Computed values

PBEsol ΔSCF on r2SCAN+rVV10 geometries run on pristine RuAl(110), surface Ru atom (bonded to 6 Al and 4 Ru, and to Zn of the adsorbate; level with the adsorbate-free surface's top heavy atom; one of 2 alike) beside reacted ZnMe2 (split into CH3Zn (on Ru) and CH3 (on Al and Ru)), θ = 1.00 nm⁻² (remark: its lab check passed, but had no case like this; other products may be lower) finished: core-level Ru 3d5/2 binding-energy shift (relative to the substrate's own line) = -0.09 eV